Nb$_2$SrCa$_2$BaO$_9$ in #164 was studied in r²SCAN+D3(BJ) (remark: doubtful: the cell and its end members may not have kept one structure), where its energy relative to the composition-weighted average of Ba$_3$SrNb$_2$O$_9$ and Ca$_3$SrNb$_2$O$_9$ in their P-3m1 forms equals 7.598 meV per atom.